Simulation summary

amorphous form of InGaZnO₄, Zn atom (bonded to 3 O and 1 H; to 4 O without the defect; 1.74 Å from the defect) at interstitial H (charge -1; as H on metal; nearest metals Ga at 1.7 Å, Zn at 1.7 Å, Ga at 3.0 Å, In at 3.3 Å and Ga at 3.4 Å) by r2SCAN (remark: such values missed their lab check; a learned potential made the glass; the structure isn't a minimum in HSE06; usually not the lowest form at this charge) → ⁶⁷Zn C_Q -18.7 MHz, asymmetry parameter η of the electric field gradient tensor 0.02